Simulation summary

Q: What does r2SCAN+rVV10 give for restructured C54 TiSi2(001) with 11.5 I nm⁻² adsorbed on the initially bare surface (surface unit cell of 1.57 nm²) (remark: a rebuilt layer, which a real surface needn't reach; from a provisional projection)?
A: The mean ICOHP of the intact back bonds to Si, Ti before the modification (surface Si bonded to 1 I of the added atoms) is -2.44 eV and the mean ICOHP of the intact back bonds to Si, Ti after the modification (surface Si bonded to 1 I of the added atoms) is -2.50 eV.